Relaxed structures from a DFT study of Fe on Si's site at the C core of the basal 90° Shockley partial in SiC (P63mc)

They can include metastable forms and reference structures, such as a clean host or a free molecule. Learned potentials proposed many of the starting structures, and made any amorphous part.

The defect in the dipole's cell (C448FeSi447, charge -2, net moment 4 μB), relaxed in r2SCAN:
896
Lattice="19.5527 -20.1928 -1.5565 17.7566 20.1928 1.5522 0 0 12.3107" pbc="T T T"
C 8.894 -5.506 -0.059
C 17.576 -17.965 -0.012
Si 19.37 -17.343 -0.007
C 19.453 -15.448 -0.008
Si 15.938 -14.796 -0.01
Si 21.244 -14.824 -0.009
C 15.969 -12.907 -0.01
C 21.282 -12.919 -0.012
Si 14.205 -12.276 -0.011
Si 19.513 -12.288 -0.011
Si 24.853 -12.306 -0.019
C 14.205 -10.405 -0.013
C 19.52 -10.396 -0.011
C 24.864 -10.392 -0.014
Si 12.428 -9.79 -0.014
Si 17.742 -9.766 -0.011
Si 23.084 -9.753 -0.012
Si 28.433 -9.76 -0.016
C 12.413 -7.921 -0.019
C 17.722 -7.875 -0.011
C 23.076 -7.842 -0.01
C 28.443 -7.827 -0.009
Si 8.886 -7.346 -0.032
Si 14.172 -7.287 -0.014
Si 19.489 -7.241 -0.01
Si 24.858 -7.196 -0.009
Si 30.236 -7.206 -0.017
C 14.138 -5.419 -0.013
C 19.439 -5.352 -0.009
C 24.83 -5.283 -0.004
C 30.262 -5.287 -0.02
Si 10.648 -4.875 -0.023
Si 5.418 -4.804 -0.016
Si 15.875 -4.75 -0.009
Si 21.202 -4.705 -0.01
Si 32.083 -4.689 -0.01
Si 26.619 -4.617 0.031
C 10.677 -3.058 -0.022
C 5.497 -2.922 -0.011
C 15.785 -2.863 -0.005
C 21.089 -2.811 -0.013
C 32.164 -2.783 -0.015
Si 13.992 -2.258 -0.001
Si 3.803 -2.231 0.016
Si 19.266 -2.198 -0.008
Si 24.642 -2.115 0.011
Si 30.376 -2.108 -0.028
C 13.797 -0.375 0.013
C 19.06 -0.314 -0.006
C 36.01 -0.303 -0.003
C 26.565 -2.682 0.092
C 4.064 -0.341 0.074
Si 11.959 0.201 0.066
Si 5.97 0.251 0.135
Si 27.169 0.537 0.371
Fe 9.325 0.171 1.061
C 8.091 -3.019 1.357
Si 25.078 0.535 1.403
C 8.877 2.211 1.445
C 20.227 -17.979 1.536
C 22.116 -15.463 1.531
C 16.804 -15.433 1.528
Si 18.584 -14.809 1.529
Si 23.921 -14.849 1.524
C 13.325 -12.885 1.529
C 18.622 -12.913 1.528
C 23.951 -12.933 1.523
Si 16.856 -12.282 1.527
Si 22.179 -12.294 1.526
C 11.549 -10.414 1.527
C 16.86 -10.401 1.527
C 22.19 -10.391 1.527
C 27.539 -10.402 1.523
Si 9.772 -9.806 1.525
Si 15.084 -9.778 1.527
Si 20.408 -9.761 1.528
Si 25.76 -9.752 1.525
C 9.766 -7.947 1.513
C 15.065 -7.899 1.525
C 20.392 -7.861 1.529
C 25.762 -7.827 1.529
Si 11.53 -7.322 1.525
Si 16.824 -7.257 1.528
Si 22.167 -7.224 1.529
Si 27.55 -7.186 1.535
C 6.263 -5.453 1.519
C 11.513 -5.47 1.527
C 16.776 -5.375 1.53
C 22.12 -5.329 1.53
C 27.558 -5.265 1.547
Si 8.041 -4.855 1.459
Si 13.249 -4.795 1.526
Si 18.527 -4.726 1.53
Si 23.892 -4.675 1.533
Si 29.386 -4.655 1.533
C 2.892 -2.868 1.545
C 13.193 -2.927 1.537
C 18.418 -2.835 1.532
C 23.777 -2.78 1.535
C 29.456 -2.758 1.534
Si 6.4 -2.344 1.534
Si 11.419 -2.321 1.518
Si 16.61 -2.218 1.538
Si 21.939 -2.174 1.531
Si 33.12 -2.174 1.528
C 21.694 -0.292 1.529
C 33.36 -0.281 1.502
Si 19.892 0.327 1.537
Si 35.163 0.336 1.526
Si 29.926 0.394 1.525
C 14.373 2.17 1.544
C 19.723 2.22 1.539
Si 10.67 2.7 1.513
Si 5.182 2.797 1.548
Si 16.138 2.813 1.541
Si 21.464 2.864 1.538
Si 31.857 2.893 1.545
C 5.244 4.705 1.537
C 10.682 4.656 1.53
C 16.062 4.708 1.54
C 21.394 4.749 1.544
C 31.919 4.778 1.544
Si 7.056 5.315 1.509
Si 12.451 5.303 1.537
Si 17.829 5.351 1.541
Si 28.424 5.458 1.549
C 7.073 7.243 1.527
C 12.442 7.226 1.539
C 17.795 7.249 1.543
C 23.117 7.282 1.548
C 28.425 7.32 1.543
Si 10.652 7.851 1.537
Si 16.008 7.865 1.542
Si 21.34 7.888 1.545
Si 26.65 7.917 1.549
C 10.657 9.776 1.541
C 16.006 9.763 1.544
C 21.329 9.765 1.544
C 26.643 9.774 1.539
Si 14.228 10.4 1.544
Si 19.558 10.397 1.544
Si 24.868 10.386 1.541
C 24.868 12.25 1.537
C 14.252 12.309 1.547
C 19.574 12.287 1.546
Si 16.042 12.929 1.547
Si 21.351 12.903 1.544
C 21.393 14.782 1.546
Si 27.662 -2.092 1.608
C 11.225 -0.504 1.568
C 1.345 -0.315 1.553
C 16.397 -0.334 1.553
Si 3.161 0.304 1.57
Si 14.558 0.272 1.573
C 3.346 2.198 1.554
C 30.081 2.288 1.559
C 24.909 2.386 1.551
Si 26.66 2.991 1.602
C 26.663 4.846 1.574
Si 23.143 5.404 1.551
C 16.098 14.824 1.551
Si 17.897 15.451 1.552
C 18.006 17.347 1.558
Si 16.26 17.994 1.554
C 28.156 -0.239 1.738
C 6.755 -0.514 1.779
C 8.245 -0.543 2.564
Si 8.812 -2.319 2.901
Si 8.884 -7.334 3.047
C 8.88 -5.484 3.023
Si 10.618 -4.825 3.047
Si 24.683 -2.119 3.044
C 24.412 -0.236 3
C 30.819 -0.249 3.016
Si 22.553 0.36 3.047
Si 7.932 2.745 2.962
C 7.936 4.676 3.043
C 17.572 -17.965 3.068
Si 19.366 -17.342 3.072
C 19.45 -15.448 3.069
Si 15.949 -14.783 3.068
Si 21.241 -14.822 3.068
C 15.976 -12.899 3.068
C 21.28 -12.918 3.066
Si 14.207 -12.278 3.069
Si 19.511 -12.288 3.067
Si 24.853 -12.307 3.06
C 14.206 -10.408 3.067
C 19.52 -10.396 3.067
C 24.865 -10.392 3.064
Si 12.431 -9.795 3.065
Si 17.741 -9.767 3.067
Si 23.084 -9.754 3.066
Si 28.433 -9.758 3.064
C 12.419 -7.931 3.06
C 17.721 -7.876 3.067
C 23.076 -7.842 3.068
C 28.443 -7.826 3.074
Si 14.174 -7.286 3.064
Si 19.488 -7.241 3.068
Si 24.859 -7.198 3.068
Si 30.236 -7.205 3.076
C 14.139 -5.417 3.065
C 19.437 -5.353 3.069
C 24.833 -5.287 3.069
C 30.264 -5.287 3.085
Si 5.42 -4.809 3.067
Si 15.874 -4.748 3.069
Si 21.199 -4.707 3.069
Si 32.09 -4.697 3.075
Si 26.623 -4.619 3.076
C 5.504 -2.935 3.077
C 10.579 -2.949 3.052
C 15.779 -2.859 3.076
C 21.083 -2.816 3.069
C 32.184 -2.802 3.08
C 26.573 -2.687 3.079
Si 13.981 -2.251 3.077
Si 3.797 -2.242 3.084
Si 19.263 -2.199 3.071
Si 30.414 -2.112 3.071
C 13.714 -0.374 3.138
C 3.967 -0.344 3.117
C 19.05 -0.316 3.07
C 35.999 -0.302 3.077
Si 11.791 0.193 3.133
Si 0.506 0.321 3.095
Si 17.244 0.308 3.08
Si 32.564 0.36 3.053
C 6.052 2.143 3.078
C 11.641 2.102 3.074
C 17.067 2.202 3.077
C 22.353 2.247 3.08
C 32.709 2.254 3.078
C 27.525 2.376 3.149
Si 2.487 2.83 3.096
Si 13.425 2.765 3.079
Si 18.818 2.841 3.076
Si 24.068 2.93 3.1
Si 34.485 2.87 3.078
Si 29.275 2.998 3.094
C 13.369 4.674 3.077
C 18.738 4.729 3.079
C 24.029 4.8 3.101
C 29.298 4.849 3.083
Si 9.751 5.274 3.058
Si 15.144 5.326 3.079
Si 20.495 5.373 3.082
Si 25.78 5.445 3.107
Si 31.069 5.435 3.083
C 9.755 7.215 3.075
C 15.119 7.235 3.081
C 20.461 7.262 3.083
C 25.768 7.31 3.092
Si 7.976 7.865 3.07
Si 13.328 7.855 3.079
Si 18.68 7.877 3.081
Si 23.992 7.905 3.086
Si 29.309 7.919 3.083
C 13.331 9.767 3.083
C 18.672 9.764 3.082
C 23.983 9.769 3.081
Si 11.552 10.418 3.081
Si 16.898 10.398 3.083
Si 22.212 10.393 3.082
C 11.569 12.346 3.085
C 16.92 12.297 3.085
C 22.22 12.272 3.082
Si 18.703 12.92 3.086
Si 23.996 12.877 3.076
Si 13.368 12.95 3.085
C 18.756 14.809 3.089
C 13.413 14.852 3.086
Si 20.546 15.432 3.088
Si 15.225 15.467 3.089
C 15.329 17.366 3.09
Si 18.918 17.981 3.098
Si 5.772 0.245 3.158
Si 27.875 0.564 3.444
Si 8.326 0.215 4.292
C 8.066 -3.015 4.504
Si 29.969 0.54 4.473
C 8.777 2.095 4.508
C 20.225 -17.977 4.611
Si 22.036 -17.359 4.615
C 22.114 -15.461 4.607
C 16.802 -15.435 4.607
Si 18.583 -14.81 4.609
Si 23.917 -14.847 4.599
C 13.321 -12.892 4.607
C 18.621 -12.913 4.607
C 23.949 -12.932 4.599
Si 16.856 -12.282 4.607
Si 22.178 -12.294 4.604
C 11.549 -10.414 4.604
C 16.86 -10.4 4.607
C 22.19 -10.391 4.605
C 27.539 -10.402 4.601
Si 9.773 -9.806 4.6
Si 15.084 -9.776 4.605
Si 20.409 -9.76 4.606
Si 25.761 -9.751 4.603
C 9.766 -7.948 4.586
C 15.064 -7.896 4.605
C 20.394 -7.86 4.606
C 25.761 -7.825 4.608
Si 11.529 -7.321 4.589
Si 16.824 -7.257 4.606
Si 22.17 -7.221 4.607
Si 27.545 -7.177 4.613
C 6.26 -5.463 4.6
C 11.51 -5.464 4.582
C 16.775 -5.374 4.608
C 22.127 -5.324 4.607
C 27.536 -5.241 4.626
Si 8.027 -4.861 4.561
Si 13.247 -4.798 4.6
Si 18.526 -4.726 4.608
Si 23.904 -4.667 4.606
Si 29.34 -4.604 4.61
C 2.893 -2.864 4.624
C 13.185 -2.923 4.608
C 18.417 -2.835 4.611
C 23.812 -2.765 4.598
C 29.338 -2.629 4.606
Si 11.41 -2.366 4.613
Si 6.392 -2.288 4.613
Si 16.612 -2.217 4.613
Si 21.951 -2.172 4.601
Si 33.13 -2.175 4.61
C 1.353 -0.316 4.644
C 16.414 -0.333 4.621
C 21.696 -0.293 4.578
C 33.36 -0.282 4.608
Si 14.593 0.28 4.629
Si 19.892 0.327 4.598
Si 35.161 0.336 4.619
Si 25.118 0.387 4.599
C 3.358 2.193 4.641
C 14.392 2.176 4.615
C 19.719 2.22 4.613
C 24.957 2.285 4.632
C 30.139 2.39 4.622
Si 10.666 2.67 4.585
Si 5.198 2.786 4.631
Si 16.151 2.819 4.615
Si 21.458 2.865 4.615
Si 31.891 2.936 4.619
C 10.648 4.619 4.607
C 5.249 4.697 4.62
C 16.068 4.712 4.617
C 21.391 4.751 4.62
C 26.661 4.832 4.65
C 31.939 4.807 4.62
Si 7.059 5.308 4.592
Si 12.442 5.287 4.611
Si 17.833 5.354 4.618
Si 23.137 5.417 4.627
Si 28.424 5.447 4.632
C 7.074 7.238 4.609
C 12.433 7.215 4.616
C 17.797 7.25 4.62
C 23.113 7.29 4.625
C 28.425 7.313 4.624
Si 10.649 7.852 4.612
Si 16.009 7.867 4.618
Si 21.337 7.891 4.622
Si 26.65 7.915 4.627
C 10.657 9.776 4.619
C 16.006 9.764 4.621
C 21.327 9.767 4.621
C 26.643 9.772 4.617
Si 14.229 10.403 4.62
Si 19.557 10.398 4.622
Si 24.869 10.387 4.618
C 14.252 12.312 4.623
C 19.573 12.287 4.624
C 24.868 12.253 4.614
Si 16.042 12.93 4.624
Si 21.351 12.903 4.622
C 16.097 14.825 4.627
C 21.393 14.781 4.624
Si 17.896 15.452 4.628
C 18.005 17.35 4.635
Si 16.256 17.995 4.632
Si 27.381 -2.063 4.674
C 6.57 -0.394 4.715
Si 3.177 0.3 4.671
Si 26.667 2.973 4.676
C 11.021 -0.539 4.817
C 26.894 -0.232 4.799
C 9.479 -0.551 5.511
Si 8.974 -2.382 5.974
C 17.576 -17.965 6.144
Si 19.369 -17.343 6.15
C 19.451 -15.448 6.147
Si 15.938 -14.796 6.146
Si 21.242 -14.823 6.146
C 15.969 -12.907 6.145
C 21.281 -12.919 6.144
Si 14.205 -12.276 6.144
Si 19.512 -12.288 6.144
Si 24.852 -12.307 6.137
C 14.204 -10.405 6.143
C 19.52 -10.396 6.144
C 24.864 -10.393 6.142
Si 12.428 -9.79 6.142
Si 17.742 -9.766 6.144
Si 23.084 -9.754 6.144
Si 28.434 -9.758 6.14
C 12.413 -7.92 6.137
C 17.723 -7.875 6.144
C 23.076 -7.842 6.146
C 28.443 -7.826 6.147
Si 8.885 -7.349 6.124
Si 14.171 -7.283 6.142
Si 19.49 -7.241 6.145
Si 24.858 -7.196 6.147
Si 30.236 -7.205 6.139
C 8.892 -5.506 6.099
C 14.133 -5.41 6.144
C 19.44 -5.352 6.146
C 30.262 -5.286 6.135
Si 10.646 -4.884 6.135
Si 5.415 -4.806 6.136
Si 15.874 -4.748 6.146
Si 21.202 -4.705 6.145
Si 32.084 -4.689 6.145
C 10.656 -3.057 6.142
C 5.491 -2.926 6.139
C 21.091 -2.811 6.142
C 32.164 -2.783 6.14
Si 19.268 -2.198 6.146
Si 30.377 -2.108 6.128
C 19.064 -0.313 6.149
C 24.234 -0.26 6.103
C 30.642 -0.216 6.08
Si 22.489 0.351 6.128
Si 32.497 0.37 6.126
C 11.684 2.12 6.133
Si 7.95 2.727 6.089
Si 13.456 2.787 6.145
C 7.95 4.657 6.129
Si 9.755 5.279 6.141
Si 7.976 7.867 6.148
C 24.831 -5.283 6.152
Si 26.62 -4.617 6.186
C 15.778 -2.86 6.151
C 26.565 -2.682 6.247
Si 13.986 -2.255 6.151
Si 3.795 -2.235 6.17
Si 24.642 -2.115 6.167
C 13.788 -0.369 6.173
C 4.036 -0.342 6.233
C 36.009 -0.303 6.153
Si 11.984 0.222 6.203
Si 0.5 0.323 6.172
Si 17.245 0.31 6.159
C 6.088 2.15 6.189
C 17.067 2.203 6.157
C 22.344 2.246 6.15
C 32.696 2.256 6.157
C 27.513 2.354 6.227
Si 18.82 2.84 6.156
Si 24.063 2.934 6.154
Si 29.267 2.946 6.176
Si 34.48 2.867 6.16
C 13.378 4.686 6.152
C 18.739 4.729 6.158
C 24.026 4.802 6.159
C 29.292 4.818 6.169
Si 15.153 5.333 6.154
Si 20.496 5.372 6.16
Si 25.78 5.443 6.181
Si 31.062 5.424 6.161
C 9.756 7.215 6.151
C 15.121 7.239 6.157
C 20.462 7.262 6.161
C 25.768 7.308 6.168
Si 13.33 7.855 6.154
Si 18.68 7.877 6.16
Si 23.992 7.904 6.164
Si 29.309 7.92 6.16
C 13.333 9.765 6.158
C 18.672 9.765 6.16
C 23.983 9.769 6.158
Si 11.555 10.414 6.158
Si 16.898 10.398 6.16
Si 22.211 10.392 6.16
C 11.575 12.334 6.163
C 16.919 12.298 6.163
C 22.218 12.27 6.16
Si 13.37 12.948 6.165
Si 18.702 12.92 6.163
Si 23.994 12.871 6.154
C 13.419 14.848 6.168
C 18.756 14.81 6.166
Si 20.546 15.434 6.165
Si 15.228 15.466 6.168
C 15.336 17.364 6.171
Si 18.918 17.982 6.177
Si 5.915 0.249 6.288
Si 27.169 0.537 6.527
Si 9.406 0.205 7.34
C 8.079 -3.019 7.533
Si 8.036 -4.864 7.62
Si 25.078 0.535 7.559
C 8.966 2.105 7.566
C 20.226 -17.979 7.691
C 22.115 -15.462 7.686
C 16.804 -15.433 7.684
Si 18.584 -14.809 7.684
Si 23.918 -14.848 7.679
C 13.325 -12.885 7.684
C 18.622 -12.912 7.683
C 23.95 -12.933 7.677
Si 16.856 -12.282 7.683
Si 22.178 -12.294 7.682
C 11.549 -10.414 7.682
C 16.86 -10.4 7.682
C 22.19 -10.391 7.683
C 27.54 -10.401 7.677
Si 9.772 -9.806 7.68
Si 15.084 -9.777 7.682
Si 20.408 -9.761 7.683
Si 25.761 -9.751 7.681
C 9.766 -7.946 7.669
C 15.065 -7.898 7.679
C 20.392 -7.861 7.684
C 25.763 -7.827 7.685
Si 11.53 -7.322 7.681
Si 16.824 -7.257 7.682
Si 22.167 -7.224 7.684
Si 27.55 -7.186 7.69
C 6.26 -5.454 7.675
C 11.511 -5.467 7.684
C 16.777 -5.374 7.683
C 22.121 -5.329 7.685
C 27.558 -5.265 7.702
Si 13.242 -4.787 7.683
Si 18.528 -4.726 7.684
Si 23.893 -4.675 7.688
Si 29.386 -4.655 7.689
C 2.89 -2.869 7.702
C 13.172 -2.9 7.691
C 18.419 -2.834 7.685
C 23.778 -2.78 7.69
C 29.456 -2.758 7.689
Si 6.379 -2.354 7.682
Si 11.394 -2.31 7.677
Si 16.614 -2.217 7.69
Si 21.94 -2.174 7.686
Si 33.12 -2.174 7.684
C 11.162 -0.422 7.731
C 1.34 -0.316 7.713
C 16.405 -0.332 7.703
C 21.696 -0.292 7.684
C 33.359 -0.281 7.658
Si 3.152 0.304 7.732
Si 14.579 0.281 7.724
Si 19.894 0.328 7.692
Si 35.162 0.336 7.682
Si 29.926 0.394 7.68
C 3.347 2.198 7.712
C 14.382 2.177 7.698
C 19.724 2.22 7.694
C 30.081 2.287 7.714
C 24.909 2.386 7.706
Si 5.182 2.799 7.705
Si 10.752 2.752 7.667
Si 16.147 2.818 7.696
Si 21.465 2.865 7.694
Si 31.857 2.893 7.7
C 5.243 4.705 7.694
C 10.685 4.662 7.684
C 16.065 4.712 7.695
C 21.394 4.749 7.7
C 26.663 4.846 7.729
C 31.919 4.778 7.699
Si 7.055 5.312 7.665
Si 12.464 5.311 7.692
Si 17.832 5.353 7.696
Si 23.144 5.404 7.706
Si 28.424 5.458 7.704
C 7.074 7.239 7.682
C 12.442 7.227 7.695
C 17.796 7.25 7.698
C 23.117 7.282 7.703
C 28.425 7.32 7.699
Si 10.651 7.852 7.692
Si 16.009 7.867 7.697
Si 21.34 7.888 7.7
Si 26.649 7.917 7.704
C 10.658 9.776 7.697
C 16.006 9.764 7.699
C 21.329 9.765 7.699
C 26.643 9.774 7.695
Si 14.228 10.4 7.699
Si 19.558 10.397 7.699
Si 24.867 10.386 7.697
C 24.867 12.25 7.693
C 14.252 12.309 7.702
C 19.573 12.287 7.701
Si 16.042 12.929 7.703
Si 21.35 12.902 7.699
C 16.098 14.824 7.706
C 21.392 14.781 7.701
Si 17.896 15.451 7.707
C 18.006 17.347 7.714
Si 16.26 17.994 7.71
Si 27.662 -2.092 7.763
Si 26.66 2.991 7.758
C 6.725 -0.514 7.898
C 28.156 -0.239 7.893
C 8.242 -0.506 8.584
Si 8.811 -2.324 9.092
Si 7.943 2.722 9.133
C 17.571 -17.964 9.223
Si 19.366 -17.341 9.227
C 19.449 -15.447 9.224
Si 15.949 -14.783 9.224
Si 21.241 -14.822 9.224
C 15.976 -12.899 9.223
C 21.28 -12.918 9.221
Si 14.207 -12.278 9.224
Si 19.511 -12.288 9.222
Si 24.854 -12.307 9.213
C 14.206 -10.408 9.222
C 19.52 -10.396 9.222
C 24.865 -10.392 9.219
Si 12.431 -9.795 9.22
Si 17.741 -9.767 9.222
Si 23.084 -9.754 9.221
Si 28.433 -9.758 9.22
C 12.42 -7.931 9.214
C 17.721 -7.876 9.222
C 23.076 -7.842 9.223
C 28.443 -7.826 9.229
Si 8.884 -7.334 9.204
Si 14.174 -7.285 9.216
Si 19.489 -7.241 9.223
Si 24.859 -7.198 9.224
Si 30.236 -7.205 9.231
C 8.88 -5.481 9.181
C 14.139 -5.414 9.214
C 19.438 -5.353 9.224
C 24.833 -5.287 9.224
C 30.264 -5.287 9.24
Si 5.417 -4.812 9.225
Si 10.617 -4.824 9.205
Si 15.876 -4.748 9.222
Si 21.2 -4.707 9.224
Si 32.09 -4.697 9.231
Si 26.623 -4.619 9.231
C 5.5 -2.936 9.234
C 10.578 -2.94 9.205
C 15.783 -2.858 9.225
C 21.084 -2.816 9.224
C 32.184 -2.802 9.235
C 26.573 -2.687 9.234
Si 13.989 -2.251 9.233
Si 3.794 -2.244 9.242
Si 19.265 -2.199 9.226
Si 24.683 -2.119 9.199
Si 30.414 -2.112 9.226
C 19.051 -0.316 9.224
C 35.998 -0.302 9.234
C 24.411 -0.236 9.156
C 30.819 -0.249 9.171
Si 17.247 0.309 9.235
Si 22.553 0.36 9.203
Si 32.564 0.36 9.209
C 6.064 2.136 9.226
C 11.664 2.116 9.233
C 17.068 2.203 9.234
C 22.353 2.247 9.235
C 32.708 2.254 9.233
Si 13.445 2.776 9.241
Si 18.819 2.842 9.232
Si 34.484 2.87 9.234
Si 29.275 2.998 9.249
C 7.948 4.653 9.18
C 13.374 4.681 9.233
C 18.738 4.73 9.235
C 29.298 4.849 9.239
Si 9.756 5.276 9.221
Si 15.15 5.331 9.236
Si 20.496 5.373 9.237
Si 31.069 5.435 9.238
C 9.755 7.213 9.229
C 15.12 7.238 9.236
C 20.461 7.262 9.238
C 25.768 7.31 9.247
Si 7.976 7.867 9.224
Si 13.329 7.857 9.237
Si 18.68 7.877 9.237
Si 23.992 7.905 9.242
Si 29.309 7.919 9.238
C 13.331 9.768 9.238
C 18.672 9.765 9.238
C 23.983 9.769 9.236
Si 11.552 10.418 9.237
Si 16.898 10.398 9.238
Si 22.212 10.393 9.237
C 11.569 12.346 9.24
C 16.92 12.297 9.241
C 22.218 12.271 9.237
Si 18.702 12.919 9.241
Si 23.994 12.874 9.231
Si 13.368 12.95 9.24
C 18.756 14.808 9.244
C 13.413 14.852 9.242
Si 20.545 15.431 9.243
Si 15.225 15.467 9.244
C 15.329 17.366 9.246
C 13.732 -0.369 9.272
C 3.975 -0.347 9.274
Si 5.78 0.239 9.311
Si 11.861 0.205 9.318
Si 0.505 0.322 9.254
C 27.525 2.376 9.304
Si 2.486 2.831 9.252
Si 24.068 2.93 9.256
C 24.029 4.8 9.256
Si 25.78 5.445 9.263
Si 18.916 17.981 9.254
Si 27.875 0.564 9.599
Si 8.376 0.212 10.412
Si 29.969 0.54 10.629
C 9.767 -7.948 10.741
Si 11.529 -7.319 10.744
C 11.513 -5.463 10.734
Si 8.025 -4.858 10.72
C 8.057 -3.015 10.666
C 21.695 -0.293 10.733
C 8.788 2.099 10.663
Si 7.06 5.306 10.741
C 20.226 -17.977 10.765
Si 22.038 -17.359 10.769
C 22.116 -15.461 10.761
C 16.802 -15.435 10.763
Si 18.583 -14.81 10.764
Si 23.921 -14.848 10.753
C 13.321 -12.892 10.763
C 18.622 -12.913 10.762
C 23.951 -12.932 10.752
Si 16.856 -12.282 10.763
Si 22.179 -12.294 10.759
C 11.549 -10.414 10.759
C 16.86 -10.4 10.762
C 22.19 -10.391 10.76
C 27.538 -10.403 10.755
Si 9.773 -9.806 10.755
Si 15.084 -9.776 10.759
Si 20.409 -9.76 10.761
Si 25.761 -9.751 10.759
C 15.065 -7.897 10.757
C 20.394 -7.86 10.761
C 25.761 -7.825 10.763
Si 16.824 -7.257 10.76
Si 22.17 -7.221 10.762
Si 27.545 -7.177 10.769
C 6.258 -5.465 10.757
C 16.776 -5.375 10.761
C 22.127 -5.324 10.763
C 27.535 -5.241 10.781
Si 13.255 -4.803 10.755
Si 18.527 -4.727 10.763
Si 23.904 -4.667 10.761
Si 29.34 -4.604 10.765
C 2.894 -2.864 10.782
C 13.207 -2.936 10.757
C 18.418 -2.836 10.764
C 23.811 -2.765 10.753
C 29.338 -2.629 10.761
Si 11.44 -2.367 10.764
Si 6.393 -2.296 10.774
Si 16.614 -2.219 10.768
Si 21.95 -2.172 10.756
Si 33.13 -2.175 10.766
Si 27.381 -2.064 10.829
C 6.622 -0.403 10.848
C 1.36 -0.316 10.8
C 16.416 -0.334 10.772
C 33.36 -0.282 10.764
Si 3.188 0.3 10.83
Si 14.595 0.279 10.79
Si 19.89 0.327 10.754
Si 35.16 0.337 10.775
Si 25.118 0.387 10.755
C 3.361 2.193 10.792
C 14.391 2.176 10.775
C 19.718 2.219 10.77
C 24.957 2.285 10.787
C 30.139 2.39 10.778
Si 10.673 2.669 10.758
Si 5.202 2.783 10.787
Si 16.149 2.818 10.774
Si 21.458 2.865 10.771
Si 31.89 2.936 10.774
Si 26.667 2.973 10.831
C 10.65 4.619 10.763
C 5.25 4.695 10.77
C 16.068 4.712 10.773
C 21.391 4.75 10.776
C 26.661 4.832 10.805
C 31.939 4.807 10.775
Si 12.443 5.288 10.772
Si 17.833 5.353 10.774
Si 23.137 5.417 10.783
Si 28.424 5.447 10.787
C 7.074 7.238 10.755
C 12.433 7.216 10.772
C 17.797 7.25 10.776
C 23.113 7.29 10.78
C 28.425 7.313 10.779
Si 10.649 7.852 10.771
Si 16.01 7.867 10.775
Si 21.337 7.891 10.777
Si 26.65 7.915 10.783
C 10.657 9.776 10.773
C 16.006 9.764 10.776
C 21.327 9.766 10.776
C 26.643 9.772 10.773
Si 14.229 10.403 10.776
Si 19.557 10.397 10.777
Si 24.869 10.387 10.774
C 14.252 12.312 10.779
C 19.572 12.287 10.779
C 24.868 12.254 10.769
Si 16.042 12.93 10.78
Si 21.35 12.901 10.778
C 16.097 14.825 10.782
C 21.392 14.78 10.78
Si 17.896 15.452 10.784
C 18.005 17.35 10.791
Si 16.256 17.995 10.788
C 11.118 -0.542 10.902
C 26.894 -0.232 10.955
C 9.605 -0.638 11.395
Si 9.016 -2.309 12.108
C 30.641 -0.216 12.236
C 24.234 -0.26 12.258
Si 0.502 0.323 12.326
Si 17.238 0.307 12.317
Si 22.488 0.351 12.283
Si 32.497 0.371 12.282
C 11.664 2.109 12.297
C 6.083 2.151 12.337
C 17.064 2.201 12.315
C 22.344 2.246 12.306
C 32.696 2.256 12.312
Si 7.942 2.737 12.271
Si 13.435 2.778 12.308
Si 18.817 2.838 12.312
Si 24.062 2.934 12.31
Si 29.267 2.946 12.332
Si 34.48 2.867 12.315
C 7.94 4.677 12.268
C 13.374 4.683 12.309
C 18.738 4.727 12.314
C 24.026 4.802 12.314
C 29.292 4.818 12.325
Si 9.752 5.275 12.304
Si 15.148 5.33 12.311
Si 20.496 5.372 12.315
Si 25.78 5.443 12.337
Si 31.062 5.424 12.316
C 9.756 7.216 12.306
C 15.121 7.237 12.312
C 20.461 7.261 12.316
C 25.768 7.308 12.323
Si 7.976 7.864 12.301
Si 13.329 7.854 12.312
Si 18.68 7.876 12.315
Si 23.992 7.904 12.319
Si 29.309 7.92 12.316
C 13.333 9.765 12.313
C 18.672 9.764 12.316
C 23.983 9.769 12.314
Si 11.554 10.413 12.314
Si 16.897 10.398 12.316
Si 22.211 10.392 12.315
C 11.575 12.334 12.318
C 16.919 12.297 12.318
C 22.218 12.268 12.315
Si 13.37 12.948 12.32
Si 18.702 12.92 12.319
Si 23.993 12.87 12.311
C 13.419 14.848 12.324
C 18.756 14.809 12.322
Si 20.546 15.434 12.322
Si 15.228 15.466 12.323
C 15.335 17.364 12.327
Si 18.92 17.982 12.334
C 27.513 2.354 12.383
